Computed values

At the DFT-PBEsol level, a (103) slab of actinium ruthenium germanide AcRu₂Ge₂ in I4/mmm shows a work function of 3.93 eV.
At the r²SCAN+rVV10 level, a (102) slab of tantalum iridium aluminum antimonide TaIr₂AlSb₂ in I4̄2d shows a work function of 4.57 eV.
According to r²SCAN+rVV10, the KSrRh₃PtBi₄ (100) surface in P1̄ has a work function of 3.79 eV.
According to r²SCAN+D4, the (10-3) surface of NdTe3 in P21/m has a work function of 5.47 eV.
According to DFT-r2SCAN, a (112) slab of Ta₅Re₂Pd intermetallic in P4/mmm has a work function of 4.67 eV.
At the DFT-r2SCAN level, a (110) slab of FeRh₂Zn intermetallic in P4/mmm shows a work function of 4.77 eV.
At the DFT-r2SCAN level, a (100) slab of titanium carbide Ti₈C₇ in P4₃32 shows a work function of 4.03 eV.
At the DFT-r2SCAN level, a (011̄2) slab of calcium rhodium silicide Ca₂Rh₃Si in R3̄m shows a work function of 3.45 eV.